Simulation summary

compound & space group & method & result \\
\hline
ClF$_{2}$HSr & P2$_{1}$/m, monoclinic & r²SCAN & number of 1s electrons per hydrogen atom in filled states 0.3; hydrogen 1s band centre (filled states only, valence band top at zero) -7.48 eV; number of 3p electrons per chlorine atom in filled states 5.8; chlorine 3p band centre (filled states only, valence band top at zero) -1.08 eV; number of 2p electrons per fluorine atom in filled states 5.7; fluorine 2p band centre (filled states only, valence band top at zero) -3.72 eV \\
C$_{6}$H$_{12}$K$_{2}$MnN$_{8}$O$_{16}$ & P-1, triclinic & r2SCAN+U+rVV10 & number of 3p electrons per potassium atom in filled states 6.0; potassium 3p band centre (filled states only, valence band top at zero) -12.03 eV; number of 3d electrons per manganese atom in filled states 5.2; manganese 3d band centre (filled states only, valence band top at zero) -2.32 eV; number of 2p electrons per carbon atom in filled states 2.1; carbon 2p band centre (filled states only, valence band top at zero) -5.53 eV \\
GaNaO$_{8}$Se$_{2}$ & C2/m, monoclinic & r²SCAN & number of 4s electrons per gallium atom in filled states 0.5; gallium 4s band centre (filled states only, valence band top at zero) -7.34 eV; number of 4p electrons per gallium atom in filled states 0.8; gallium 4p band centre (filled states only, valence band top at zero) -5.43 eV; number of 4p electrons per selenium atom in filled states 1.4; selenium 4p band centre (filled states only, valence band top at zero) -5.53 eV \\
AlLa$_{2}$Pd$_{3}$Si$_{4}$ & P-4m2, tetragonal & r²SCAN & number of 3p electrons per aluminum atom in filled states 2.1; E$_{F}$-referenced center of mass of the occupied Al 3p partial DOS -4.27 eV; number of 3p electrons per silicon atom in filled states 2.8; E$_{F}$-referenced center of mass of the occupied Si 3p partial DOS -3.36 eV \\
CaInGa3 & Pmn21 & r²SCAN & number of 5s electrons per indium atom in filled states 1.1; E$_{F}$-referenced center of mass of the occupied In 5s partial DOS -5.88 eV; number of 5p electrons per indium atom in filled states 2.2; E$_{F}$-referenced center of mass of the occupied In 5p partial DOS -2.96 eV; number of 4s electrons per gallium atom in filled states 1.1; E$_{F}$-referenced center of mass of the occupied Ga 4s partial DOS -6.33 eV \\
Cu6FeGeSe8 & F-43m & r²SCAN & number of 4p electrons per germanium atom in filled states 2.2; number of 4p electrons per selenium atom in filled states 4.7; E$_{F}$-referenced center of mass of the occupied Se 4p partial DOS -3.40 eV \\
GePtSc & Pnma, orthorhombic & r²SCAN & number of 3d electrons per scandium atom in filled states 1.8; E$_{F}$-referenced center of mass of the occupied Sc 3d partial DOS -2.44 eV; number of 5d electrons per platinum atom in filled states 9.0; E$_{F}$-referenced center of mass of the occupied Pt 5d partial DOS -4.09 eV; number of 4s electrons per germanium atom in filled states 1.4; E$_{F}$-referenced center of mass of the occupied Ge 4s partial DOS -9.48 eV \\
Cr$_{4}$InNiS$_{8}$ & F-43m, cubic & r²SCAN & number of 3d electrons per nickel atom in filled states 8.7; nickel 3d band centre (filled states only, valence band top at zero) -1.47 eV; number of 5s electrons per indium atom in filled states 0.9; indium 5s band centre (filled states only, valence band top at zero) -7.71 eV; number of 5p electrons per indium atom in filled states 1.5; number of 3d electrons per chromium atom in filled states 4.7 \\